Computed values

Compound & Symmetry & Case & Method & Remark & Isotropic hyperfine interaction with the ²⁹Si nucleus [MHz] & b(²⁹Si) (A∥ = a + 2b) [MHz] \\
\hline
diamond cubic silicon & - & O–H defect pair (O$_{\mathrm{i}}$–H$_{\mathrm{i}}$), charge 0, spin 1/2, about Cs symmetry, nucleus: Si with 4 Si at 2.35 to 2.36 Å, 5.68 Å from the atom with the most spin, mean of 2 alike & DD-PBE0 on HSE06 geometries & this charge is never the stable one; probably depends on the cell's size; the isotropic part lacks core polarization & -33.9 & -1.25 \\
beta-silicon nitride & - & O–C defect pair (O$_{\mathrm{N}}$–C$_{\mathrm{Si}}$), charge -2, spin 1/2, on the N site with 3 Si at a mean 1.74 Å, about C1 symmetry, nucleus: Si with 4 N at 1.71 to 1.74 Å, 2.51 Å from the atom with the most spin & r2SCAN on HSE06 geometries & the isotropic part lacks core polarization & -66.4 & -3.87 \\
4H-SiC & P63mc & Cl on C's site next to a vacancy of C, 4H polytype, charge +2, spin 1/2, on the quasi-cubic site of C and the quasi-cubic site of C, about C1 symmetry, nucleus: Si with 3 C at 1.87 to 1.91 Å and 1 Si at 2.62 Å, 3.2 Å from the atom with the most spin & HSE06 & the isotropic part lacks core polarization & -203 & -24.7 \\
α-quartz SiO2 & P3221 & Al on Si's site next to C on Si's site, charge +1, spin 1, about C1 symmetry, nucleus: Si with 4 O at 1.59 to 1.68 Å, 4.41 Å from the atom with the most spin & DD-PBE0 on HSE06 geometries & the isotropic part lacks core polarization & 16.4 & 0.41 \\